Calculated properties

- amorphous ternary oxide containing gallium and zinc in a mole ratio of 1 to 1, O atom (bonded to 1 Ga and 2 Zn; to 1 Ga and 3 Zn without the defect; 3.63 Å from the defect) at interstitial H (charge -1; as a hydroxyl; nearest metals Zn at 2.5 Å, Ga at 2.5 Å, Zn at 2.5 Å, Ga at 2.6 Å and Ga at 3.0 Å): LAK on r2SCAN geometries (remark: such values missed their lab check; a learned potential made the glass; metals trap two of the electrons; includes a lasting rearrangement of the glass; the sign means little, as η is near 1) NQCC C_Q for ¹⁷O -3.10 MHz
- amorphous ternary oxide containing gallium and zinc in a mole ratio of 2 to 1, Ga atom (bonded to 4 O; 3.10 Å from the defect) at an O vacancy holding two H (charge +2; as one H on metal and a hydroxyl; the missing O was bonded to 2 Ga and 1 Zn; nearest metals Zn at 1.7 Å, Ga at 1.8 Å, Ga at 3.1 Å, Ga at 3.3 Å and Ga at 3.3 Å): r2SCAN meta-GGA (remark: such values missed their lab check; a learned potential made the glass; includes a lasting rearrangement of the glass) NQCC C_Q for Ga-71 18.8 MHz, asymmetry parameter η of the electric field gradient tensor 0.68
- a shorted capacitor of polar (Pca21) Hf0.5Zr0.5O2 (001) between Ti-ended TiN(111) electrodes, 8 cation planes thick, ordered alloy, rock-salt TiN strained to fit the film, abrupt single-domain model, polarization counted from cubic fluorite, with 1/2 O removed for each outermost cation at its top interface, polarized toward the top interface: r2SCAN+rVV10 (remark: not checked against measurements; the film became distorted at an interface) out-of-plane electric field E_z inside the film (negative if antiparallel to P) -3.0 MV/cm
- hexagonal ZnO (P63mc) in which As substitutes for 1.39% of the Zn (dopant concentration 5.9×10²⁰ cm⁻³), periodic array of neutral dopants, at the undoped r2SCAN lattice, site symmetry m, no spin-orbit coupling: TASK on r2SCAN geometries (remark: not checked against measurements; another form is close in energy, and other methods may prefer it) Fermi level relative to the conduction band minimum 0.716 eV
- α-Al2O3 (0001) (hydroxylated, bridging OH: 15.3 nm⁻²), N atom (in a molecule with no bond to the surface; bonded to H, N and C; donating an H bond to O) of intact adsorbed benzotriazole, coverage 0.73 per nm²: r2SCAN ΔSCF on r2SCAN+rVV10 geometries (remark: not checked against measurements) core-level N 1s binding-energy shift (relative to N bonded to H, C and N in gaseous benzotriazole) -1.77 eV, initial-state part of the N 1s shift (relative to N bonded to H, C and N in gaseous benzotriazole) -0.80 eV, final-state (screening) part of the N 1s shift (relative to N bonded to H, C and N in gaseous benzotriazole) -0.97 eV
- orthorhombic Mo2C in Pbcn, No. 60, Cr dissolved, rich limits set by the pure elements or spontaneous vacancies, ignoring other compounds: PBEsol on r2SCAN geometries (remark: not checked against measurements) activation energy for interstitial diffusion at equilibrium under Mo-rich conditions, referenced to the most stable site 4.77 eV, activation energy for interstitial diffusion at equilibrium under C-rich conditions, referenced to the most stable site 5.08 eV
- α-cristobalite SiO2(101) surface with 4.9 single silanol groups per nm², loss peak (mostly the O-H stretch of OH bonded to Ru and Si) in the infrared difference spectrum (after less before, reacting groups only, field normal to the surface, 20 cm-1 line width) of the step O-Ru(C5H5)* + HCOOH → O-Ru(O2CH)* + CpH (earlier: RuCp2 binds at O-H and loses Cp as CpH), 1.6 nm² cell: r2SCAN+rVV10 (remark: not checked against measurements; the product may have lower forms) decrease in IR intensity per cell (single-line equivalent, matched by peak height) 5.5 km/mol
- Ru in P63/mmc, No. 194, ordered alloy with In substituting for 1 of 16 Ru atoms, neutral Ru15In cell of symmetry P-6m2, in tension along [0001], other stresses relaxed: RPBE true tensile stress at 15% strain 26.7 GPa, true tensile stress at 17.5% strain 25.6 GPa
- splitting of surface-bound NH3 into adsorbed NH2 and one hydrogen adatom on the silicon-terminated (10-12) face of NbSi2 precovered with 5.9 nitrogen atoms per square nanometer, 1.53 nm² cell: rev-vdW-DF2 (remark: this method missed its lab check on clean surfaces' barriers; the layer has a lower arrangement that the search missed; the surface itself rearranges; counts from the reactant's rearranged layer; the top may be too high, as its layer is in a higher form than the reactant's; any barrier to entering the layer is left out) E_TS relative to the gas-phase reactant 0.04 eV
- amorphous mixed oxide of indium, gallium and zinc in the atomic proportions 1:3:6, O atom (bonded to 2 Ga and 1 Zn; 3.72 Å from the defect) at interstitial H (charge +1; as a hydroxyl; nearest metals Zn at 2.3 Å, Zn at 2.4 Å, Zn at 2.5 Å, Ga at 2.8 Å and Zn at 2.8 Å): LAK on r2SCAN geometries (remark: such values missed their lab check; a learned potential made the glass) NQCC C_Q for ¹⁷O 4.65 MHz
- w-AlN, Ca_Al-Li_Al, charge -2, spin 1/2, about Cs symmetry, nucleus: N with 3 Al at 1.82 to 1.83 Å and 1 Li at 1.98 Å, 3.07 Å from the atom with the most spin, mean of 2 alike: HSE06 hybrid DFT a_iso(¹⁴N) 2.44 MHz, dipolar hyperfine coupling T of ¹⁴N (A∥ = A_iso + 2T) 1.41 MHz, quadrupolar coupling constant C_Q for nitrogen-14 -0.60 MHz, η_Q 0.41, Voronoi spin population of the atom 0.024 electrons, site-projected net spin of s character (PAW sphere) 0.001 electrons
- MgO in Fm-3m, N on O's site, net spin 2 μB at charge +1 and 1 μB at charge 0: HSE06 hybrid DFT generalized coordinate change ΔQ, charge states +1/0 1.37 amu^½ Å, largest atomic displacement between the +1 and 0 charge states 0.11 angstrom
- H-covered Si(111) (one H on each first-layer Si) after incorporating 5.2 HCl units per nm² of surface, recoil ejection of SiCl3 from the surface, kick along the outward normal to the group SiCl3 as a whole, which has 1 Si-Si bond to the surface and whose Si lies 1.72 Å below the highest atom, 1.15 nm² cell at 0 K, one trajectory after a recoil of 6.102 eV, the departing fragment being the kicked atoms with any ligands that hung on them, less any that have broken away: r2SCAN molecular dynamics μ of the departing fragment within its integration spheres at 18.39 fs 0.00 μB, μ of the departing fragment within its integration spheres at 35.99 fs 0.00 μB, μ of the departing fragment within its integration spheres at 55.79 fs 0.00 μB, μ of the departing fragment within its integration spheres at 77.79 fs 0.00 μB, μ of the departing fragment within its integration spheres at 104.19 fs 0.00 μB, μ of the departing fragment within its integration spheres at 137.19 fs 0.00 μB
- cubic ZnSe in F-43m, No. 216, Na replacing Zn at a full screw dislocation, Burgers vector 1/2⟨110⟩, line along ⟨110⟩, lowest core structure found, one defect per 16.0 Å of line: HSE06 on r2SCAN geometries (remark: the same calculation in r2SCAN missed its lab check in Si; the core shifts or is rebuilt, so it depends on the defects' spacing) segregation energy to the dislocation for charge state -1, sign chosen so that positive means attraction 0.97 eV
- clean (10-10)-oriented GaN surface, N atom (bonded to 2 C and Si, and to Ga of the surface) of intact adsorbed SiMe3(NMe2), coverage 1.01 per nm²: r2SCAN+rVV10 (remark: at best metastable, as a reacted form is lower) length of the N–C bond 1.49 angstrom, length of the N–Si bond 1.85 angstrom, adsorbate–surface N–Ga bond length 2.11 angstrom, height above the topmost non-hydrogen atom of the adsorbate-free surface 2.1 angstrom
- 2-atom Mn nanocluster on a single-layer 1T-PtSe2 nanosheet, lowest flat-lying form: r2SCAN+rVV10 (remark: the flat form isn't level) minimum Mn–Mn distance within the cluster 2.98 angstrom, closest contact with a surface Se atom 2.44 angstrom, cluster charge by Bader (QTAIM) partitioning 1.99 e, Hirshfeld-partitioned net spin moment on the supported cluster 0.6 μB, adhesion energy of the cluster to the support, without cluster relaxation energy (positive = attractive) 3.99 eV
- Ge interstitial in a-Ru70Ta30, relaxed from the largest voids, mean over sites: PBEsol on r2SCAN geometries (remark: not checked against measurements; a learned potential made the glass; other atoms move most in some hops) transition-state solution energy for the easiest hop, relative to bulk germanium 0.68 eV
- WSi2 in I4/mmm, dissolved Be, rich limits set by the pure elements or spontaneous vacancies, ignoring other compounds: RPBE on r2SCAN geometries (remark: the same calculation in r2SCAN missed its lab check; may not be converged with the cell's size; this route is in doubt) equilibrium activation energy for diffusion by the Si vacancy mechanism, relative to its most stable site (W-rich limit) 2.34 eV, activation energy for Si-vacancy-mediated diffusion at equilibrium under Si-rich conditions, referenced to the most stable site 2.79 eV
- a 6-atom W cluster on bare hexagonal La2O3(0001), unreacted with the surface: GGA-PBEsol (remark: the same calculation in r2SCAN+rVV10 missed its lab check; rests on an intact structure that is metastable against reacting with the surface; the flat form isn't level) flat-lying to heaped or upright conversion energy -0.67 eV
- Ga2O3 with an amorphous structure, O atom (bonded to 3 Ga; 3.32 Å from the defect) at interstitial H (charge +1; as a hydroxyl; nearest metals Ga at 2.4 Å, Ga at 2.5 Å, Ga at 2.7 Å, Ga at 3.0 Å and Ga at 3.5 Å): r2SCAN meta-GGA (remark: not checked against measurements; a learned potential made the glass; includes a lasting rearrangement of the glass; without the cell's charged background, about 0.2 eV higher per unit of positive charge; with the core hole its sign may differ) initial-state O 1s core-level binding energy shift relative to the O average in the defect-free film 0.38 eV, O 1s BE shift (initial state only, same atom, defective minus pristine) -0.07 eV
- amorphous In-Ga-Zn oxide (In:Ga:Zn = 10:1:1), In atom (bonded to 5 O; 3.44 Å from the defect) at an O vacancy holding one H (charge +1; as H on metal; the missing O was bonded to 3 In and 1 Ga; nearest metals Ga at 1.8 Å, In at 2.2 Å, In at 2.5 Å, In at 2.8 Å and In at 3.6 Å): LAK on r2SCAN geometries (remark: such values missed their lab check, which had only other elements; a learned potential made the glass; the structure isn't a minimum in HSE06) ¹¹⁵In quadrupolar coupling constant C_Q 167 MHz
- bilayer of a-HfO2 on top of a-SiO2, Si atom (bonded to 3 O at 1.67 to 1.70 Å and 1 Hf at 2.79 Å; 2.8 Å from the defect's centre; 0.9 Å into the amorphous SiO2 from the interface) at an O vacancy with added H (charge -1; 1.6 Å into the amorphous HfO2 from the interface) in a stack: PBEsol ΔSCF on HSE06 geometries (remark: atoms' shifts narrowly missed their lab check; one small model of the interface; includes a wider rearrangement of the stack; atoms move off their sites; the frozen core made Si's shifts 12% too large in test molecules) Si 2p BE shift (reference: mean peak position inside the amorphous SiO2, defect absent) -1.91 eV, Si 2p core-level shift in the initial-state approximation, relative to the average for atoms inside the amorphous SiO2 in the absence of the defect -1.15 eV, final-state contribution to the Si 2p core-level shift relative to the mean line inside defect-free amorphous SiO2 -0.76 eV
- unmodified ZrO2(-111) in the monoclinic phase, ordered monolayer of the alcohol C10H5F17O (R-OH → RO* + H*, R = 1H,1H,2H,2H-perfluorodecyl, H* on a surface anion), 3.38 molecules per nm², 3 per cell: rev-vdW-DF2 (remark: not checked against measurements; protons moved, so the layer isn't quite the equation's product) SAM formation energy per molecule vs the unfunctionalized surface and gas-phase precursor (negative if exothermic) -1.91 eV, energy change per unit area on reaction of the gas with the uncoated surface (negative if energy is released) -6.5 eV/nm²
- Sc/W co-substituted Pca2₁ Hf0.5Zr0.5O2 (Sc on 12.5% of cation sites, W on 6.25% of cation sites), stress-free, one quasi-random Hf13Zr13Sc4W2O64 cell, single domain, axis 1 the long one and 3 along the polarization as counted from fluorite: GGA-PBEsol (remark: not checked against measurements) e33 -1.65 C/m², e31 -2.20 C/m², e32 -1.80 C/m², e15 -0.40 C/m², e24 0.65 C/m²
- tetragonal P42/nmc phase of Hf0.5Zr0.5O2 with 3.12% of the O sublattice left vacant without charge compensation, clamped to the polar phase's (001) plane at -2% biaxial strain, in its own lowest orientation, one quasi-random Hf16Zr16O62 cell: r2SCAN+rVV10 unit-cell volume per cation site 33.00 Å^3, mean biaxial stress (tension positive) -2.1 GPa
- gaseous PbO2, name: lead dioxide: binary-encounter-Bethe (BEB) theory on Hartree-Fock orbitals with an ωB97M-V threshold (remark: not checked against measurements; too low, as an outer core shell is left out) electron-impact total ionization cross section (TICS) at 12 eV 0.205 Å², electron-impact total ionization cross section (TICS) at 15 eV 1.01 Å², electron-impact total ionization cross section (TICS) at 20 eV 2.49 Å²
- initially bare rutile TiO2(110) surface at HBr coverage of 7.8 nm⁻², reaction HBr(g) → HBr(surface, split or whole), 1.15 nm² cell: r2SCAN+rVV10 (remark: not checked against measurements; a rebuilt layer, which a real surface needn't reach; sensitive to the slab's thickness) mean energy of reaction for building up this coverage from zero -0.88 eV, mean ΔE_rxn from 5.2 nm⁻² up to this coverage -0.31 eV
- noncrystalline Ta2O5 surface with 4.7 OH per 100 Å², etch step *Ta + *OH + HF(g) → *Ta-F + H2O(g) (HF turning OH into H2O), at a site with one Ta that starts bonded to O at 1.90, O at 1.90, O at 1.90, O at 2.04, O at 2.09 and O at 2.10 Å, 1.27 nm² cell: r2SCAN+rVV10 (remark: not checked against measurements; a higher saddle may lie on the way; one patch of a glass that a learned potential made; the saddle covers only a later part of the step; the surface is metastable, as it has a lower form) energy of the transition state with respect to the infinitely separated reactants -0.56 eV
- HfO2 in Pca21, Sr on Hf's site next to Ta on Hf's site, charge 0, spin 1/2, about C1 symmetry, nucleus: Hf with 7 O at 2.01 to 2.31 Å, 2.08 Å from the atom with the most spin: r2SCAN on HSE06 geometries (remark: this charge is never the stable one; the electron may be partly the host's own; the isotropic part lacks core polarization) isotropic component of the ¹⁷⁷Hf hyperfine tensor -22.0 MHz, ¹⁷⁷Hf dipolar HFC A_dip (A∥ = A_iso + 2A_dip) -0.86 MHz
- diamond (C), point defect Co_C, charge +1: HSE06 (partly with r2SCAN force constants) + T-matrix (remark: not checked against measurements; from a small supercell, whose images affect the defect strongly) lowest phonon scattering resonance frequency (sharp or broad) from phase-shift analysis 7.9 THz
- cubic Rh in Fm-3m, No. 225, atomic carbon adsorbed on the (111) surface, unreconstructed, with the B step (close-packed, with a triangular microfacet), on the vicinal (332) surface with terraces 12.3 Å wide, one C per 8.0 Å of step, with C in the terrace's middle, in an hcp hollow, bonded to 3 Rh of the terrace: GGA-PBEsol height h above the ideal (unrelaxed) terrace 0.97 angstrom, minimum C-Rh distance 1.89 angstrom
- amorphous mixed oxide of indium, gallium and zinc in the atomic proportions 2:1:2, H atom (of a hydroxyl; nearest O at 1.004 and 1.64 Å; its O has Ga at 1.96 Å (which has 5 O), In at 2.26 Å (6 O), In at 2.26 Å (6 O)) at interstitial H (charge +1; as a hydroxyl; nearest metals Ga at 2.5 Å, Ga at 2.5 Å, Zn at 2.6 Å, In at 2.7 Å and In at 2.7 Å): r2SCAN meta-GGA (remark: such values missed their lab check, which had only other elements; a learned potential made the glass; includes a lasting rearrangement of the glass) ²H quadrupole coupling C_Q (eQV_zz/h) 0.183 MHz, asymmetry parameter η of the electric field gradient tensor 0.04